DFT results

We ran DFT-r2SCAN on In3Au2IrY3 in P-62m, #189 and found that its average DOS within approximately ±0.2 eV of the Fermi level is 0.637 states/eV per atom.
We ran DFT-HSE06 on V2Sc(110) in I4/mmm, #139 (9.0 Å film) and found that its average DOS within approximately ±0.2 eV of the Fermi level is 0.402 states/eV per atom.
We ran DFT-HSE06 on a (11-20)-oriented slab of In2CuNi2 (about 8 Å thick (on the ordered crystal's own axes), with Al for the outermost In) (remark: doubtful) and found that its average DOS within approximately ±0.2 eV of the Fermi level is 0.404 states/eV per atom.
When W5As4(110) in I4/m, #87 (6.8 Å film) is calculated with optPBE-vdW, the average DOS within approximately ±0.2 eV of the Fermi level is 0.711 states/eV per atom.
We ran r²SCAN+SOC on W2TaZrC4(100) in P21/m, #11 (11.9 Å film) and found that its average DOS within approximately ±0.2 eV of the Fermi level is 0.406 states/eV per atom.
When a (11-20)-oriented slab of Zr4CSb2As (about 7 Å thick, with Sn for the outermost Sb) is calculated with DFT-PBEsol, the average DOS within approximately ±0.2 eV of the Fermi level is 0.812 states/eV per atom.
We ran TM on the (110) surface of PdAl4Si in I41/amd (10.5 Å film) (remark: doubtful) and found that its average DOS within approximately ±0.2 eV of the Fermi level is 0.352 states/eV per atom.
We ran DFT-r2SCAN on Al5Zn2Ba(100) in Immm, #71 (10.6 Å film) and found that its average DOS within approximately ±0.2 eV of the Fermi level is 0.345 states/eV per atom.
When a sheet of Zr2SeTe3 in P-3m1 (3 layers) is calculated with r²SCAN+SOC, the average DOS within approximately ±0.2 eV of the Fermi level is 0.154 states/eV per atom.
When Ti6ZrGe4(0001) in R-3m, #166 (21.1 Å film) is calculated with DFT-r2SCAN, the average DOS within approximately ±0.2 eV of the Fermi level is 0.990 states/eV per atom.
We ran DFT-r2SCAN on the (010) surface of Y2RhSn in P21/m (5.8 Å film) and found that its average DOS within approximately ±0.2 eV of the Fermi level is 0.599 states/eV per atom.
When Ti3Zr3Ge2Si(10-10) in P-62m, #189 (18.2 Å film) is calculated with DFT-r2SCAN, the average DOS within approximately ±0.2 eV of the Fermi level is 0.732 states/eV per atom.